Computed values

* amorphous Hf0.7Ta0.3O2.15/Si heterojunction: r2SCAN meta-GGA (remark: a learned potential made the glass; this method failed its lab check) dielectric layer mass density 8.324 g/cm³, high-frequency dielectric constant of the insulator 4.123
* SrTiO3(110) (Pm-3m) covered by BaF2(111) (Fm-3m): r2SCAN+rVV10 work per unit area to separate the interface into two free surfaces 1.13 J m-2, minimum distance across the interface d_min 2.05 angstrom, interface dipole potential step ΔV -1.28 eV
* BaSb2O6(10-12) (P-31m)/Bi4Ge3O12(100) (I-43d) heterojunction: r2SCAN+rVV10 with HSE06 band edges valence band offset ΔEv (positive if lower in Bi4Ge3O12) -0.44 eV
* Cmcm LaRh(010) on F-43m ZrCoBi(100): r2SCAN+rVV10 with HSE06 band edges (remark: this method failed a lab check: a barrier's change between two metals on one substrate) φBn 0.35 eV, φBp 0.94 eV